Sc6GeAs5 (C2/m); r²SCAN; per-atom electron population of the occupied Sc(3d) states 1.8; per-atom electron population of the occupied Ge(4s) states 1.5; occupied Ge 4s band center relative to the Fermi level -7.80 eV; per-atom electron population of the occupied Ge(4p) states 3.3; occupied Ge 4p band center relative to the Fermi level -1.26 eV; per-atom electron population of the occupied As(4s) states 1.6
Ni1 Si1 Ti4 (P4/mcc, #124); r²SCAN; average volume of titanium atoms by Bader partitioning 13.3 Å3; average volume of nickel atoms by Bader partitioning 18.1 Å3; average volume of silicon atoms by Bader partitioning 20.3 Å3
AgAlP2S6 (C2); r²SCAN+rVV10; b-axis hole mass mh,b 0.52 mₑ; hole mass along an axis tilted 18° from [101] 1.1 mₑ; hole mass along an axis tilted 11° from [10−1] 3.0 mₑ
La2 Rh1 (Cmcm, #63); r²SCAN; plasma frequency 3.41 eV; root-mean-square Fermi velocity 3.72 ×10⁵ m/s; resistivity–mean free path product (ρλ) 17.1 ×10⁻¹⁶ Ω m²; smallest principal plasma frequency 2.95 eV; largest intraband plasma frequency 3.92 eV; ρ0λ along the best axis 13.3 ×10⁻¹⁶ Ω m²
Ba1 Cs2 Pb1 Sb2 (Pmc2_1, #26); r²SCAN+rVV10; convex hull distance ΔE_hull 0.0 meV atom⁻¹; atomization energy per atom 2.85 eV/atom; crystal density 5.58 g cm⁻³; formation energy E_f calculated with spin–orbit coupling (SOC) -0.766 eV/atom
TiVCP (P63mc); r²SCAN; bulk modulus 215 GPa
Ir1 La2 O2 P2 Ru1 (P-4m2, #115); r²SCAN; unscreened Drude plasma energy 2.79 eV; lowest bare plasma energy over all polarisations 0.28 eV; energy of the lowest-lying plasmon 0.85 eV; width of the transparency window above the plasmon 0.16 eV; solar absorptance at zero transmittance 63 %; luminous transmittance of a 10 nm thick film 34 %
Mg3Rh2Ag (Cmmm); r²SCAN; orbital-resolved DOS at EF for Rh 4d (eV⁻¹ per Rh atom) 0.19; orbital-resolved DOS at EF for Ag 4d (eV⁻¹ per Ag atom) 0.012